{"compound": "a-InGaZnO₄ at a low density of 5.24 g/cm³", "system": "In atom (bonded to 4 O and 1 H; to 5 O without the defect; 1.90 Å from the defect) at an O vacancy holding one H (charge +1; as H on metal; the missing O was bonded to 2 In and 1 Ga; nearest metals In at 2.0 Å, Ga at 2.0 Å, In at 2.1 Å, Ga at 3.0 Å and In at 3.5 Å)", "method": "HSE06 on r²SCAN geometries", "remark": "such values missed their lab check, which had only other elements; a learned potential made the glass", "C_Q(¹¹⁵In) [MHz]": 299}